{"compound": "Ni5Mn2As3", "space_group": "Cmc2_1", "method": "DFT (r2SCAN)", "average net Bader charge per Mn atom [e]": 0.90, "average net Bader charge per Ni atom [e]": -0.04, "average net Bader charge per As atom [e]": -0.54}
{"compound": "Al2Ga2CaBa", "space_group": "P-3m1", "method": "DFT (r2SCAN)", "average net Bader charge per Ba atom [e]": 1.18, "average net Bader charge per Ca atom [e]": 1.40, "average net Bader charge per Ga atom [e]": -1.96, "average net Bader charge per Al atom [e]": 0.67}